Simulation summary

[Pd(C3H4N2)(OH)(H2O)2]+ in aqueous media, square planar, singlet, ligand bound by 1 ring N, protonated at ring N; ligand, in any protonation state: imidazole | ωB97M-V/SMD//B3LYP-D4 with no outer waters | Pd–N(ring) WBI: 0.45 | Pd–OH Wiberg bond index: 0.55 | Pd–O(water) Wiberg bond order: 0.23